Calculated properties

* SbBN2 in C2/m, on the lattice of AlBN2: DFT-LDA density of states within about 0.2 eV of the Fermi level 0.152 states/eV per atom
* rock-salt HfN in Fm-3m: LDA+SOC density of states within about 0.2 eV of the Fermi level 0.299 states/eV per atom, mean Fermi velocity 10.78 10⁵ m/s
* PbSnTe2 in Pmma, -0.5% biaxial strain in the (001) plane: WC (remark: doubtful) density of states within about 0.2 eV of the Fermi level 0.102 states/eV per atom
* B2 MgAg in Pm-3m, cubic, +3% (001) biaxial strain: PW91 density of states within about 0.2 eV of the Fermi level 0.293 states/eV per atom, mean Fermi velocity 12.48 10⁵ m/s, energy relative to the unstrained cell 7.508 meV/atom, mean in-plane stress, positive in tension 2.293 GPa
* orthorhombic YbSi in Cmcm, orthorhombic, [100] axis strained uniaxially by -0.8%: DFT (r2SCAN) density of states within about 0.2 eV of the Fermi level 0.329 states/eV per atom, mean Fermi velocity 3.937 10⁵ m/s, energy relative to the unstrained cell 0.452 meV/atom, uniaxial stress, positive in tension -0.725 GPa
* In2GaBi3 in Imm2: DFT (PBEsol) (remark: doubtful) density of states within about 0.2 eV of the Fermi level 0.109 states/eV per atom
* monoclinic Pt4Zn3Ge3 in P2/m, monoclinic: DFT (PBE) density of states within about 0.2 eV of the Fermi level 0.276 states/eV per atom
* W2MoCrN4 in P3m1, +2% biaxial strain in the (10-10) plane: DFT-LDA (remark: doubtful) density of states within about 0.2 eV of the Fermi level 0.501 states/eV per atom
* hexagonal Mn3Fe3SnGe in P-6m2, hexagonal: DFT (PBE) density of states within about 0.2 eV of the Fermi level 0.807 states/eV per atom, spin polarisation near the Fermi level 24.81 %, largest spin moment on one atom 1.891 μB
* TaS2, freestanding sheet: revPBE+SOC density of states within about 0.2 eV of the Fermi level 0.501 states/eV per atom
* PdNiIn3 in P3m1: DFT (PBE) density of states within about 0.2 eV of the Fermi level 0.306 states/eV per atom
* rhombohedral PtTe in R-3m, rhombohedral: rev-vdW-DF2 density of states within about 0.2 eV of the Fermi level 0.482 states/eV per atom, mean Fermi velocity 7.884 10⁵ m/s
* rhombohedral Hf4TiC2N3 in R3m, rhombohedral: DFT (r2SCAN) density of states within about 0.2 eV of the Fermi level 0.245 states/eV per atom
* tetragonal BaRu2P2 in I4/mmm, tetragonal: DFT (r2SCAN) density of states within about 0.2 eV of the Fermi level 0.307 states/eV per atom
* Ba2CuS3 in P-6, on the lattice of Ba2CuSe3: PW91 density of states within about 0.2 eV of the Fermi level 0.725 states/eV per atom, spin polarisation near the Fermi level -49.98 %, largest spin moment on one atom 0.323 μB
* tetragonal VFe3N in P4/mmm, tetragonal: DFT-LDA density of states within about 0.2 eV of the Fermi level 1.006 states/eV per atom, spin polarisation near the Fermi level 12.55 %, largest spin moment on one atom 2.194 μB